| crystal | system | method | remark | adatom adsorption energy vs. free atom, sign chosen so that positive means bound [eV] |
|---|---|---|---|---|
| single Bi adatom on θ-TaN(0001) carrying a complete NH layer on the next N sites | unreacted adsorbed state | RPBE | the same calculation in r2SCAN+rVV10 missed its lab check; the intact adatom is only metastable; an idealized termination | 0.06 |
| isolated Mg adatom on Ag(111) | unreacted adsorbed state | PBEsol | the same calculation in r2SCAN+rVV10 missed its lab check | 1.62 |
| single Ta adatom on bare C54-TiSi2(001) | including reactive configurations with the surface | PBEsol | the same calculation in r2SCAN+rVV10 missed its lab check; may include a change of the surface itself; it reacts with the surface, and a lower structure may well be missing; the thin slab distorts; the surface is metastable, as it has a lower form | 9.36 |